Simulation summary

L12 VRh₃(100)/cubic CaO(100) contact by r²SCAN+rVV10 with HSE06 band edges (remark: this method failed a lab check: a barrier's change between two metals on one substrate) -> Φ_Bn 1.59 eV, Φ_Bp 3.72 eV
Y₀.₈Al₀.₂O₀.₉₁N₀.₃₉/4H-SiC insulator-semiconductor interface by r²SCAN with hybrid band edges (remark: a learned potential made the glass; this method failed a lab check: barrier for electrons) -> ΔE_c (Y₀.₈Al₀.₂O₀.₉₁N₀.₃₉ minus 4H-SiC) -0.0960 eV
cubic LaB₆(111)/trigonal La₂O₃(0001) contact by r²SCAN+rVV10 with HSE06 band edges (remark: this method failed a lab check: a barrier's change between two metals on one substrate) -> Φ_Bn 1.72 eV, Φ_Bp 3.56 eV
α-Ti₃AlC₂(0001)/orthorhombic MgSiN₂(010) contact by r²SCAN+rVV10 with HSE06 band edges (remark: this method failed a lab check: a barrier's change between two metals on one substrate) -> Φ_Bn 2.31 eV, Φ_Bp 3.28 eV
graphite contact to 1L-PtS₂ by r²SCAN+rVV10 with HSE06 band edges (remark: this method failed a lab check: a barrier's change between two contacts, against spectra) -> Φ_Bn 0.456 eV, Φ_Bp 2.19 eV
body-centered cubic Na(111)/cubic CdF₂(111) contact by r²SCAN+rVV10 with HSE06 band edges (remark: this method failed a lab check: a barrier's change between two metals on one substrate) -> Φ_Bn -0.150 eV, Φ_Bp 5.37 eV
CuAl2-type FeSn₂(110)/rosiaite-type PbSb₂O₆(112̄0) contact by r²SCAN+rVV10 with HSE06 band edges (remark: this method failed a lab check: a barrier's change between two metals on one substrate) -> Φ_Bn 0.933 eV, Φ_Bp 2.28 eV
rhombohedral Bi(011̄2)/NaCl-type NaI(110) contact by r²SCAN+rVV10 with HSE06 band edges (remark: this method failed a lab check: a barrier's change between two metals on one substrate) -> Φ_Bn 2.21 eV, Φ_Bp 2.25 eV
Nb contact to InGaAs₂(110) by r²SCAN with HSE06 band edges (remark: this method failed a lab check: a barrier's change between two contacts on one III–V crystal; this method failed a lab check: a barrier's change between two nitrides or other such compounds on Si or Ge) -> Φ_Bn -0.0926 eV, Φ_Bp 0.612 eV
tetragonal TaRu(111)/monoclinic HfO₂(111) contact by r²SCAN+rVV10 with HSE06 band edges (remark: this method failed a lab check: a barrier's change between two metals on one substrate) -> Φ_Bn 1.23 eV, Φ_Bp 4.44 eV
VSi₂ contact to InGaAs₂(110) by r²SCAN with HSE06 band edges (remark: this method failed a lab check: a barrier's change between two contacts on one III–V crystal; this method failed a lab check: a barrier's change between two nitrides or other such compounds on Si or Ge) -> Φ_Bn 0.135 eV, Φ_Bp 0.384 eV
Fd-3m TiW(100) [bcc (100)] on I4/mmm Ba2SnO4(001) by r²SCAN+rVV10 with HSE06 band edges (remark: this method failed a lab check: a barrier's change between two metals on one substrate) -> Φ_Bn 0.105 eV, Φ_Bp 4.32 eV
hexagonal Ru(0001)/trigonal SiO₂(011̄1) contact, coincidence cell 3 by r²SCAN+rVV10 with HSE06 band edges (remark: this method failed a lab check: a barrier's change between two metals on one substrate) -> Φ_Bn 3.45 eV, Φ_Bp 4.42 eV
antifluorite Ir₂P(111)/cubic ThO₂(111) contact by r²SCAN+rVV10 with HSE06 band edges (remark: this method failed a lab check: a barrier's change between two metals on one substrate) -> Φ_Bn 2.56 eV, Φ_Bp 3.47 eV
tetragonal TiH₂(101)/cubic AlP(110) contact by r²SCAN+rVV10 with HSE06 band edges (remark: this method failed a lab check: a barrier's change between two metals on one substrate) -> Φ_Bn 0.387 eV, Φ_Bp 1.88 eV
Cmcm Y3Ge4(001) on P63mc AlN(10-10), fit 2 by r²SCAN+rVV10 with HSE06 band edges (remark: this method failed a lab check: a barrier's change between two metals on one substrate) -> Φ_Bn 2.56 eV, Φ_Bp 3.08 eV
Cd contact to CdSe(0001̄) by r²SCAN with HSE06 band edges (remark: this method failed a lab check: a barrier's change between two contacts on one III–V crystal; this method failed a lab check: a barrier's change between two nitrides or other such compounds on Si or Ge) -> Φ_Bn 0.312 eV, Φ_Bp 1.10 eV
Pt2Ge on Ga2AsSb(110) by r²SCAN with HSE06 band edges (remark: this method failed a lab check: a barrier's change between two contacts on one III–V crystal; this method failed a lab check: a barrier's change between two nitrides or other such compounds on Si or Ge) -> Φ_Bn 0.195 eV, Φ_Bp 0.217 eV
Pnma Ni3B(011) on F-43m ZnS(110) by r²SCAN+rVV10 with HSE06 band edges (remark: this method failed a lab check: a barrier's change between two metals on one substrate) -> Φ_Bn 1.55 eV, Φ_Bp 1.86 eV
Y contact to BAs(110) by r²SCAN with HSE06 band edges (remark: this method failed a lab check: a barrier's change between two contacts on one III–V crystal; this method failed a lab check: a barrier's change between two nitrides or other such compounds on Si or Ge) -> Φ_Bn 1.52 eV, Φ_Bp 0.245 eV
cubic LaNi₂(100)/cubic Ar(100) contact by r²SCAN+rVV10 with HSE06 band edges (remark: this method failed a lab check: a barrier's change between two metals on one substrate) -> Φ_Bn 1.30 eV, Φ_Bp 9.11 eV
Li contact to Si(110) by r²SCAN with HSE06 band edges -> Φ_Bn 0.294 eV, Φ_Bp 0.825 eV
P42/mnm MoO2(100) on Pm-3m SrTiO3(100) by r²SCAN+rVV10 with HSE06 band edges (remark: this method failed a lab check: a barrier's change between two metals on one substrate) -> Φ_Bn 1.20 eV, Φ_Bp 2.13 eV
Pt(001) deposited on Sr-terminated orthorhombic perovskite-structured SrZrO₃(101) by r²SCAN+rVV10 with HSE06 band edges -> Φ_Bn 2.33 eV
orthorhombic Cr₃C₂(001)/cubic ZnAl₂O₄(110) contact by r²SCAN+rVV10 with HSE06 band edges (remark: this method failed a lab check: a barrier's change between two metals on one substrate) -> Φ_Bn 2.30 eV, Φ_Bp 3.74 eV
face-centered cubic Pt(100)/cubic InAs(100) contact by r²SCAN+rVV10 with HSE06 band edges (remark: this method failed a lab check: a barrier's change between two metals on one substrate) -> Φ_Bn -0.0157 eV, Φ_Bp 0.306 eV
Fm-3m Ag(110) on Pbcn CaB2O4(001) by r²SCAN+rVV10 with HSE06 band edges (remark: this method failed a lab check: a barrier's change between two metals on one substrate) -> Φ_Bn 3.01 eV, Φ_Bp 4.21 eV
Mg on Si(110) by r²SCAN with HSE06 band edges -> Φ_Bn 0.481 eV, Φ_Bp 0.638 eV; vs measured: Mg on Si: Schottky barrier for electrons = 0.4 eV (n-type Si), Schottky barrier for holes = 0.56 eV (single crystal, (111) face, p-type, C-V)
body-centered cubic Ta(110)/cubic CdF₂(110) contact, coincidence cell 2 by r²SCAN+rVV10 with HSE06 band edges (remark: this method failed a lab check: a barrier's change between two metals on one substrate) -> Φ_Bn -0.00696 eV, Φ_Bp 5.23 eV
tetragonal Mo₃B₂(201)/chalcopyrite CuAlTe₂(110) contact by r²SCAN+rVV10 with HSE06 band edges (remark: this method failed a lab check: a barrier's change between two metals on one substrate) -> Φ_Bn 1.20 eV, Φ_Bp 0.913 eV
Y₃Ge₅ contact to GaAs(100) by r²SCAN with HSE06 band edges (remark: this method failed a lab check: a barrier's change between two contacts on one III–V crystal; this method failed a lab check: a barrier's change between two nitrides or other such compounds on Si or Ge) -> Φ_Bn 0.284 eV, Φ_Bp 0.942 eV
Cu(001) on TiO2-ended BaTiO3(001) (cubic perovskite structure) by r²SCAN+rVV10 with HSE06 band edges -> Φ_Bn 0.00292 eV